Simulation summary

At the transition-state theory on optB88-vdW//r2SCAN+rVV10 level, the reaction O-H* + MoO2Cl2 → O-MoO2Cl* + HCl at a full inhibitor layer of (dimethylamino)trimethylsilane (bound by SiMe3(NMe2) + H* → SiC3H9* + C2H7N; 2.0 per nm²), less one molecule per cell, on β-phase Si<sub>3</sub>N<sub>4</sub>(0001) covered by 6.0 OH and 6.0 NH per nm² (1.50 nm² cell, gas at 10 Pa) (remark: not checked against measurements; the slab has a lower form; with estimated vibrations) shows an activation energy of the reaction from the adsorbed state, from the local Arrhenius slope at 400 °C of 0.71 eV, a decadic logarithm of the rate coefficient in s⁻¹ for reaction out of the adsorbed state at 400 °C of 7.9, a log10 of the reverse rate constant in s⁻¹ at 400 °C of 10.2, an Arrhenius activation energy of the gaseous product's desorption step, 400 °C of 0.24 eV, a base-10 logarithm of the product desorption rate constant in s⁻¹ at 400 °C of 13.0 and a log10 of the reaction probability at 400 °C of -3.3.